The reaction O-H* + GeCl4 → O-GeCl3* + HCl on methylated amorphous SiO2 (a model of SiOCH), with 2.8 Si-CH3 and 1.4 OH per nm² (1.45 nm² cell) was studied in r2SCAN+rVV10 (remark: one patch of a glass that a learned potential made; the slab may have a lower form), where its net Bader charge of the reacting O atom at the TS equals -1.43 e, its net Bader charge of the reacting H atom at the TS equals 0.59 e, its net Bader charge of the reacting Ge atom at the TS equals 2.07 e and its net Bader charge of the reacting Cl atom at the TS equals -0.61 e.